LiBGeO$_4$ (#82), (100) surface plane, t$_{film}$ = 9.1 Å | SevenNet-l3i5 (machine-learned potential) | surface energy per unit area: 1.39 J m⁻²
Au$_2$O$_3$ (#43), (010) surface plane, t$_{film}$ = 12.8 Å | r²SCAN | surface energy per unit area: 1.42 J m⁻²
alpha-PbF$_2$, (001) surface plane, t$_{film}$ = 7.8 Å | PBE | surface energy per unit area: 0.16 J m⁻²
MoSiC$_2$ (#160), (11-20) surface plane, t$_{film}$ = 4.7 Å | PBE | surface energy per unit area: 1.80 J m⁻²
ZrTiO$_4$ (#4), (001) surface plane, t$_{film}$ = 10.3 Å | vdW-DF-C09 (remark: doubtful: it includes the strain energy of another functional's geometry) | surface energy per unit area: 2.63 J m⁻²
Zn2SeTe (P3m1), (11-20) surface, 6.2 Å film | RPBE | surface energy per unit area: 0.20 J m⁻²
BaCr2As2 (I4/mmm), (101) surface, 3.8 Å film | PBEsol (remark: not the ground state) | surface energy per unit area: 1.05 J m⁻²
LaAu$_2$Si$_2$ (#139), (100) surface plane, t$_{film}$ = 8.8 Å | PBE | surface energy per unit area: 1.09 J m⁻²
Pt$_2$InAs (#31), (100) surface plane, t$_{film}$ = 7.4 Å | r2SCAN+rVV10 (remark: doubtful: it includes the strain energy of another functional's geometry) | surface energy per unit area: 1.33 J m⁻²
rutile SnO$_2$ (#136), (100) surface plane, t$_{film}$ = 12.1 Å | r²SCAN (remark: doubtful: it includes the strain energy of another functional's geometry) | surface energy per unit area: 1.47 J m⁻²
β-Si$_3$N$_4$, (0001) surface plane, t$_{film}$ = 5.9 Å | PBEsol | surface energy per unit area: 2.90 J m⁻²; vs experimental value: Si3N4 (phase not stated): mean surface energy 1.8 J/m² (powder, clean, not oxidised)
In3Cu5O4 (P2), (100) surface, 9.0 Å film | r²SCAN (remark: doubtful: it includes the strain energy of another functional's geometry) | surface energy per unit area: 0.38 J m⁻²
InScAl$_2$O$_6$ (#14), (010) surface plane, t$_{film}$ = 7.7 Å | r²SCAN (remark: doubtful: it includes the strain energy of another functional's geometry) | surface energy per unit area: 1.30 J m⁻²
TaN (#189), (10-10) surface plane, t$_{film}$ = 16.6 Å | PBE | surface energy per unit area: 2.66 J m⁻²
B2 KCl (Pm-3m), (110) surface, 16.3 Å film | PBE | surface energy per unit area: 0.18 J m⁻²; vs experimental value: KCl (Fm-3m): mean surface energy 0.11 J/m² (298 K)
Mg2HgZn2Te5 (R3m), (11-20) surface, 6.8 Å film | PET-OMat-S (machine-learned potential) | surface energy per unit area: 0.24 J m⁻²
CsCl-type LuAu, (110) surface plane, t$_{film}$ = 7.4 Å | PET-OMat-S (machine-learned potential) | surface energy per unit area: 0.97 J m⁻²
BaTaS$_3$ (#194), (10-10) surface plane, t$_{film}$ = 11.8 Å | SevenNet-l3i5 (machine-learned potential) | surface energy per unit area: 0.14 J m⁻²
TiNbGe$_2$Si$_2$ (#22), (110) surface plane, t$_{film}$ = 4.2 Å | PBEsol | surface energy per unit area: 1.55 J m⁻²
β-tin-type InSb (#119), (100) surface plane, t$_{film}$ = 14.9 Å | revPBE (remark: doubtful: it includes the strain energy of another functional's geometry) | surface energy per unit area: 0.26 J m⁻²
C16 Zr2Ni (I4/mcm), (101) surface, 8.2 Å film | PBE | surface energy per unit area: 1.74 J m⁻²
In$_2$GaAsP$_2$ (#9), (010) surface plane, t$_{film}$ = 12.3 Å | PET-MAD-S 1.6 (machine-learned potential) | surface energy per unit area: 0.67 J m⁻²
AgAl$_3$ (#12), (001) surface plane, t$_{film}$ = 14.9 Å | MACE-MPA-0 (machine-learned potential) | surface energy per unit area: 0.75 J m⁻²
V$_2$CP MAX phase, (11-20) surface plane, t$_{film}$ = 7.6 Å | PBEsol | surface energy per unit area: 2.91 J m⁻²